First-principles data

Zn2Cd3TeSe4 (Cm, No. 8); GAM (remark: doubtful); harmonic average of the effective mass of holes over crystal directions 0.172 m₀
Cd2Sr3P4 (C2/m, No. 12), (010) slab, 8.6 Å slab; PBEsol; ionisation energy 3.20 eV